Within rev-vdW-DF2, the band of the antisymmetric Si-O stretch of O bonded to two Si (one mode per cell) at the reacting site before the step O-SiMe3* + MgCp2 → O-Mg(C5H5)* + Si(C5H5)Me3 (earlier: SiMe3(NMe2) binds at O-H and loses NMe2 as HNMe2) on α-cristobalite SiO2(101) surface with 4.9 single silanol groups per nm² (cell area 1.6 nm²) (remark: such values missed their lab check in r2SCAN+rVV10) is found to have a harmonic wavenumber of 1042 cm^-1.